With MACE-MPA-0 (machine-learned potential), we obtain for Ti2PtPdSi4 (space group Pm) (remark: doubtful: it relaxed to a cell whose proportions differ from the given one's by over 8%) a lowest ω_opt(Γ) (< 0 if imaginary) of 76.20 cm^-1.
With PBEsol, we obtain for γ-TiH (space group No. 131) a lowest ω_opt(Γ) (< 0 if imaginary) of 195.5 cm^-1.
With r²SCAN, we obtain for marcasite-type OsP2 (+1.6% uniaxial strain along [010]) a lowest ω_opt(Γ) (< 0 if imaginary) of 155.7 cm^-1.
With SevenNet-0 (machine-learned potential), we obtain for CoPt2NiSi4 (space group Pm) a lowest ω_opt(Γ) (< 0 if imaginary) of 65.21 cm^-1.
Calculations on Cd3ZnTe4 (space group No. 215) with PBEsol yield a lowest ω_opt(Γ) (< 0 if imaginary) of 34.94 cm^-1.
Calculations on ThPd2H2 (space group P6/mmm) (on the lattice of ThNi2H2) with SevenNet-0 (machine-learned potential) yield a lowest ω_opt(Γ) (< 0 if imaginary) of -301.1 cm^-1.
Calculations on GeZr3O8 (space group No. 115) with MACE-MPA-0 (machine-learned potential) yield a lowest ω_opt(Γ) (< 0 if imaginary) of -136.7 cm^-1.
Calculations on Ru2CoNi (space group No. 187) with PET-OMat-S (machine-learned potential) yield a lowest ω_opt(Γ) (< 0 if imaginary) of 114.5 cm^-1.
Calculations on SrCo2 (space group No. 227) with LDA yield a lowest ω_opt(Γ) (< 0 if imaginary) of -65.95 cm^-1.
With r²SCAN+rVV10, we obtain for a sheet of HfS2 (+3% uniaxial strain in its plane, at right angles to a shortest lattice vector) a lowest ω_opt(Γ) (< 0 if imaginary) of 146.1 cm^-1.
With LDA, we obtain for NiSi2 (space group Fm-3m) (-2.4% uniaxial strain along [001]) a lowest ω_opt(Γ) (< 0 if imaginary) of 311.7 cm^-1.
Calculations on TaNbP2 (space group No. 44) (+1% uniaxial strain along [100]) with MACE-MPA-0 (machine-learned potential) yield a lowest ω_opt(Γ) (< 0 if imaginary) of 119.9 cm^-1.
Calculations on BaK3 (space group No. 225) with SevenNet-l3i5 (machine-learned potential) yield a lowest ω_opt(Γ) (< 0 if imaginary) of 66.31 cm^-1.
Calculations on TiW4Ru5 (space group No. 123) with PET-OMAD-S (machine-learned potential) yield a lowest ω_opt(Γ) (< 0 if imaginary) of 48.87 cm^-1.
Calculations on Mg3As2 (space group Pn-3m) (+2.4% biaxial strain in the (001) plane, other dimensions held) with LDA yield a lowest ω_opt(Γ) (< 0 if imaginary) of -53.88 cm^-1.
Calculations on Pt3S2Se4 (space group No. 12) (-2.4% biaxial strain in the (001) plane, other dimensions held) with PBE+D3(BJ) yield a lowest ω_opt(Γ) (< 0 if imaginary) of 98.64 cm^-1.
Calculations on In2AlP2Sb (space group No. 119) (+1.5% biaxial strain in the (001) plane, other dimensions held) with PET-MAD-S 1.6 (machine-learned potential) yield a lowest ω_opt(Γ) (< 0 if imaginary) of 51.47 cm^-1.
With PET-OMAD-S+D3(BJ) (machine-learned potential), we obtain for Mg2CdCl6 (space group C2/m) a lowest ω_opt(Γ) (< 0 if imaginary) of 45.74 cm^-1.
With PET-OMat-S (machine-learned potential), we obtain for Rb4MoS4 (space group P-43m) a lowest ω_opt(Γ) (< 0 if imaginary) of 37.20 cm^-1.
With PBEsol, we obtain for Al2CTe (space group No. 160) (+1.5% shear strain between [1-100] and [0001]) a lowest ω_opt(Γ) (< 0 if imaginary) of 107.3 cm^-1.
Calculations on GeS2-II with LDA yield a lowest ω_opt(Γ) (< 0 if imaginary) of 91.38 cm^-1 and a mean clamped-ion dielectric constant of 6.700.
With PET-OMat-S (machine-learned potential), we obtain for FeCo2NiB4 (space group No. 38) a lowest ω_opt(Γ) (< 0 if imaginary) of 171.0 cm^-1.
Calculations on Ag9InSbBi (space group P3m1) with PET-OMAD-S (machine-learned potential) yield a lowest ω_opt(Γ) (< 0 if imaginary) of 49.37 cm^-1.
With PBE, we obtain for defect chalcopyrite HgGa2S4 (space group I-4) a lowest ω_opt(Γ) (< 0 if imaginary) of 52.23 cm^-1, a mean clamped-ion dielectric constant of 6.681 and a mean long-wavelength refractive index of 2.585. When it is measured, the refractive index is 2.55 (at 632.8 nm, along c, 298 K).
Calculations on Au2PdIn (space group No. 47) with PBE yield a lowest ω_opt(Γ) (< 0 if imaginary) of 77.91 cm^-1.
With PBE, we obtain for WMo2 (space group No. 164) a lowest ω_opt(Γ) (< 0 if imaginary) of 173.0 cm^-1.
Calculations on RbNbO3 (space group No. 99) (on the lattice of KNbO3) with PET-MAD-S 1.6 (machine-learned potential) yield a lowest ω_opt(Γ) (< 0 if imaginary) of -109.0 cm^-1.
With PET-OMAD-S (machine-learned potential), we obtain for CdI2-type PdTe2 (-3% biaxial strain in the (0001) plane) a lowest ω_opt(Γ) (< 0 if imaginary) of 72.31 cm^-1.
Calculations on B1 SrS (+3% uniaxial strain along [001]) with r²SCAN yield a lowest ω_opt(Γ) (< 0 if imaginary) of 142.1 cm^-1.
With PBEsol, we obtain for Ba2PCl (space group No. 166) (+1.5% biaxial strain in the (10-10) plane) a lowest ω_opt(Γ) (< 0 if imaginary) of 71.66 cm^-1.
Calculations on a sheet of MoS2 (+2.4% biaxial strain in its plane) with r²SCAN yield a lowest ω_opt(Γ) (< 0 if imaginary) of 272.3 cm^-1.
With PBE, we obtain for a sheet of ZrSnS4 (-1% uniaxial strain in its plane, at right angles to a shortest lattice vector) a lowest ω_opt(Γ) (< 0 if imaginary) of 29.98 cm^-1.